Simulation summary

Calculations on an In atom (bonded to 5 O; 2.99 Å from the defect) at interstitial H (charge +1; as a hydroxyl; nearest metals In at 2.6 Å, Ga at 2.6 Å, In at 3.0 Å, Ga at 3.0 Å and Zn at 3.5 Å) in reduced-density amorphous InGaZnO₄ (ρ = 5.53 g cm⁻³) with r²SCAN (remark: such values missed their lab check, which had only other elements; a learned potential made the glass; includes a lasting rearrangement of the glass) yield a ¹¹⁵In quadrupole coupling C_Q (eQV_zz/h) of -263 MHz and a quadrupole asymmetry parameter η of 0.47.

Calculations on the CH₃OH adsorbate on Ru(101̄1) with detailed balance with unit sticking on optB88-vdW//rev-vdW-DF2 (remark: the same calculation in rev-vdW-DF2 missed its lab check on binding energies) yield a log10 k_des(200 °C) in s⁻¹ of 7.6, a log10 k_des(300 °C) in s⁻¹ of 9.0 and a log10 k_des(400 °C) in s⁻¹ of 9.9.

With ωB97M-V//ωB97X-D3(BJ), we obtain for gaseous RuO2F (name: fluorodioxoruthenium) a lowest-energy spin multiplicity of 2.

With r2SCAN-D4//ωB97X-D3(BJ), we obtain for gaseous RhO(OH)2⁺ (triplet, cation of: dihydroxooxorhodium) (remark: the singlet is spin-contaminated, so the true gap is probably about twice this; a ground state's spin is unsure) a relative electronic energy of the singlet (triplet = 0) of 0.02 eV.

With rev-vdW-DF2//r2SCAN+rVV10, we obtain for the removal of one surface atom as CuO(g) on Cu(100) slab, initially bare, with O surface coverage of 1.0 atoms per square nanometre (1.01 nm² cell) (remark: not checked against measurements; an upper bound) a removal energy at the easiest site found, with any ligands taken from the surface of 5.72 eV.

With ωB97M-V//ωB97X-D3(BJ) (ωB97X-V for some structures), we obtain for the pre-reaction complex of the gas-phase oxidative addition Ni(PF₃)₃ + HI → NiHI(PF₃)₃ (singlet) (remark: not checked against measurements) a H_rel (298 K, separated reactants as zero) of -58.9 kJ/mol.

With RPBE on rescaled rev-vdW-DF2 geometries, we obtain for one Sn atom filling a single Ti vacancy 1.8 Å beneath the Si-terminated (111) facet of TiSi₂ (C54) (axes a < b < c, Sn relaxes off the site) (remark: the same calculation in rev-vdW-DF2 missed its lab check on pure metals; the clean surface is partly reconstructed; metastable, as the impurity lies lower away from the site) an energy to substitute tin for titanium, with solid α-tin and solid titanium as reservoirs of 3.31 eV and an energy of segregation from the corresponding site 4.7 Å deep to this site (negative if favorable) of -1.26 eV.

Calculations on the reaction C2H4(g) → C2H4* (addition to dangling bonds; one C atom bonds to each site) at the two atoms of one dimer (bare Si and bare Si) on otherwise H-saturated Si(001)(2×1) (2.36 nm² cell) with transition-state theory on HSE06-D3(BJ)//r2SCAN+rVV10 with a CCSD(T) cluster correction (remark: r2SCAN+rVV10 missed its lab check on barriers) yield a decadic logarithm of the rate per available site in 1/s, from the gas phase over the barrier, at 1 Torr and 400 °C of 3.7, a decadic logarithm of the rate per available site in 1/s, from the gas phase over the barrier, at 1 Torr and 600 °C of 3.4, a decadic logarithm of the rate per available site in 1/s, from the gas phase over the barrier, at 1 Torr and 800 °C of 3.2, a decadic logarithm of the rate per available site in 1/s, from the gas phase over the barrier, at 1 Torr and 1000 °C of 3.1, a log k (base 10, s⁻¹) referenced to the adsorbed state, T = 400 °C of 11.1 and a log k (base 10, s⁻¹) referenced to the adsorbed state, T = 600 °C of 11.4.

With HSE06 on r2SCAN geometries, we obtain for the intrinsic (111) fault in a sphalerite-structure Ga₀.₈₃₃In₀.₁₆₇As random alloy (without segregation) (remark: the same calculation in r2SCAN missed its lab check) a SFE of 39.6 mJ/m².

Calculations on SiMe3(NMe2) adsorbed on hydroxylated anatase TiO2(001), with 4.7 terminal OH per nm² (coverage 0.78 per nm², intact) with r2SCAN+rVV10 (remark: the real surface's reconstruction is left out; at best metastable, as a reacted form is lower in r2SCAN+rVV10) yield a net Bader charge of the adsorbate of 0.13 e and a shift in the local vacuum level above the surface upon adsorption of -0.68 eV.

With r2SCAN+rVV10, we obtain for polar Pca21 HfO₂ containing 6.25 La atoms per 100 cation sites and 1.56 compensating vacancies per 100 O sites (dopants successively filling adjacent cation sheets normal to [001]) (stress-free, Hf30La2O63 cell) a La effective coordination number of 5.9, a mean bond length at La sites of 2.354 angstrom, a Hf effective coordination number of 6.7, a mean bond length at Hf sites of 2.133 angstrom, an O effective coordination number of 3.4 and a mean bond length at O sites of 2.137 angstrom.

Calculations on the unimolecular gas-phase decomposition of the rearranged CrO₂Cl₂ monocation to CrOCl₂⁺ + O with ωB97M-V//ωB97X-D3(BJ) (remark: not checked against measurements; unsure, as CCSD(T) disagrees; the double hybrid and the other functionals disagree) yield a D(0 K) of 2.87 eV.

Calculations on an F atom (in F2Si; bonded to Si; one of 2 alike) of reacted SiF2 (turned into F2H2NSi (with NH2 from the slab, on Si)) on (0001) face of beta-Si₃N₄ bearing 6.0 NH₂ and 6.0 NH species per square nanometre (coverage 0.67 per nm²) with r2SCAN+rVV10 (remark: other products may be lower) yield a bond length d(F-Si) of 1.62 angstrom and a Δz above the uppermost heavy atom of the adsorbate-free surface of 1.7 angstrom.

With ωB97M-V//ωB97X-D3(BJ), we obtain for the gas-phase dissociation GaMe2Cl⁻ → GaMeCl + CH3⁻ (remark: not checked against measurements) a D(0 K) of 3.55 eV.

Calculations on a Ga atom (neighbours O at 1.87, 1.88 and 1.89 Å; H at 1.56 Å; nearest metal Ga at 2.97 Å; 1.56 Å from the defect) at an O vacancy holding one H (charge +1; as H on metal; the missing O was bonded to 1 In, 1 Ga and 2 Zn; nearest metals Ga at 1.7 Å, Zn at 2.1 Å, Zn at 2.3 Å, In at 2.8 Å and Ga at 3.5 Å) in amorphous indium gallium zinc oxide with an atomic ratio of In:Ga:Zn = 1:3:2 with HSE06 ΔSCF on r2SCAN geometries (remark: not checked against measurements; a learned potential made the glass; without the cell's charged background, about 0.2 eV higher per unit of positive charge) yield a Ga 2p chemical shift in binding energy, referenced to the average of all Ga sites in the defect-free film of 0.76 eV.

Calculations on NiLuC₂ in Amm2, #38 with LAK (remark: not checked against measurements; the lattice has imaginary phonons at 295 K in one or more functionals) yield a product of bulk resistivity and electron mean free path for current along a, with constant mean free path of 9.86 ×10⁻¹⁶ Ω m², a resistivity–mean free path product for transport along b, constant-λ approximation of 37.1 ×10⁻¹⁶ Ω m², a resistivity–mean free path product for transport along c, constant-λ approximation of 78.9 ×10⁻¹⁶ Ω m² and a directionally averaged resistivity–mean free path product, constant-λ approximation of 21.3 ×10⁻¹⁶ Ω m².